First-principles data

Crystal  System  Functional  Highest Hirshfeld-partitioned spin population at a single F center  Hirshfeld N_α − N_β on the tert-butylamido ligand
gaseous NbF4(NHtBu)⁻  doublet, anion of: (tert-butylamido)tetrafluoroniobium  ωB97X-D3(BJ)  0.06  0.06